compound, space group, case, method, remark, result, experimental value
PbAlSiH, P3m1, -, vdW-DF-cx, -, density of states at the Fermi level 0.117 states/eV per atom, -
monoclinic WTi₃O₈, C2/m, +1.5% biaxial strain in the (010) plane, GGA-PBE, -, largest Ti–ligand distance in the first coordination shell 2.061 angstrom; out-of-plane strain normal to (010) -1.007 %, -
rhombohedral ordered In₁.₅Ga₀.₅O₃, R3, -2% biaxial strain in the (0001) plane, GLLB-SC, -, calculated lowest direct band-gap energy E_dir 3.110 eV, -
Mg2Ag3In3, P-6m2, +1.2% biaxial strain in the (0001) plane, GGA-PBE, -, density of states N(E) averaged over approximately EF ± 0.2 eV 0.299 states/eV per atom; energy difference ΔE with respect to the unstrained lattice 1.144 meV/atom; average of the two in-plane principal stresses (tension taken as positive) 0.932 GPa, -
trigonal BaAlSiH, P3m1, -0.5% biaxial strain in the (0001) plane, GGA-PBE, -, direction-averaged hole mass mh (harmonic mean) 0.713 m_0; energy difference ΔE with respect to the unstrained lattice 0.499 meV/atom; average of the two in-plane principal stresses (tension taken as positive) -0.706 GPa, -
rhombohedral La₃ScO₆, R3, +1.6% biaxial strain in the (0001) plane, GGA-PBE, -, calculated bandgap energy 3.7 eV, -
monoclinic GeBiSbTe₄, P2/m, -, GGA-PBE, -, volume per atom 31 Å3/atom, -
Cd₂AsBr, -, sheet, rSCAN, doubtful, electron affinity 4.4 eV, -
rhombohedral ZrVWC₂, R3m, -1.2% biaxial strain in the (0001) plane, vdW-DF-cx, -, density of states N(E) averaged over approximately EF ± 0.2 eV 0.358 states/eV per atom, -
Mg6S3SeTe2, P3m1, -, PW91, doubtful: it includes the strain energy of another functional's geometry, heat of formation -1.2 eV per atom, -
tetragonal PbZrO₂Se, P4/mmm, at 6 GPa, GGA-PBEsol, -, direction-averaged hole mass mh (harmonic mean) 0.160 m_0, -
cubic CuCr₂O₄, -, -, GGA-PBEsol, -, unit-cell edge length a 8.243 angstrom; ρ 5.492 g cm⁻³; average distance from each atom to its closest neighbor 1.959 angstrom, a = 8.35 Å (spinel); CuCr2O4 (phase not stated): density 5.4 g/cm³ (tetragonal crystals)
orthorhombic Hf₄Ta₃, Imm2, -, AM05, -, volume per atom 20 Å3/atom, -
trigonal In₂GaP₂As, P3m1, +1% biaxial strain in the (10-10) plane, GGA-PBEsol, -, cell parameter along the c axis 10.21 angstrom; ρ 4.862 g cm⁻³; average distance from each atom to its closest neighbor 2.499 angstrom; shortest As nearest-neighbour distance 2.461 angstrom; largest As–ligand distance in the first coordination shell 2.581 angstrom; out-of-plane strain normal to (101̄0) -0.754 %, -
Sn5Bi3, R3m, -, MACE-MPA-0 (machine-learned potential), -, volume per atom 31 Å3/atom, -
orthorhombic CdSnHg₂Se₄, Pmmm, -1.5% biaxial strain in the (001) plane, GGA-PBEsol, -, energy difference ΔE with respect to the unstrained lattice 3.559 meV/atom; average of the two in-plane principal stresses (tension taken as positive) -1.582 GPa, -
orthorhombic ordered PbZr₀.₅Ti₀.₅O₃, Imm2, -, GGA-PBEsol, -, volume per atom 13 Å3/atom, -
Bi2Sb2Se3Te3, R3m, -2% biaxial strain in the (0001) plane, PBE+D3(BJ), doubtful: the gap is so narrow that the bands may be inverted, direction-averaged hole mass mh (harmonic mean) 0.241 m_0, -
monoclinic Cd₅ZnSSe₅, Pm, +3.6% uniaxial strain along [010], SevenNet-l3i5 (machine-learned potential), -, energy difference ΔE with respect to the unstrained lattice 4.621 meV/atom; axial stress under uniaxial loading (tensile positive) 1.446 GPa, -
ZrTi2N3, I4/mmm, -4.5% uniaxial strain along [100], MS2, -, calculated bandgap energy 0.0 eV, -
rhombohedral TiVO₃, R3c, -, DFT-LDA, not the ground state, density of states N(E) averaged over approximately EF ± 0.2 eV 0.540 states/eV per atom; spin polarisation in the vicinity of the Fermi level 57.78 %; highest spin moment of any atom 0.850 μB, -
cubic ordered Mg₀.₇₅Cd₀.₂₅O, Pm3̄m, -, HSE06@PBE, -, calculated bandgap energy 2.7 eV, -
CrHfCN, P4/mmm, -, HSE, -, highest spin moment of any atom 2.462 μB, -
tetragonal TaSbO₅, I4mm, -, SevenNet-0 (machine-learned potential), -, lowest zone-centre optic mode frequency (negative when imaginary) -127.3 cm^-1, -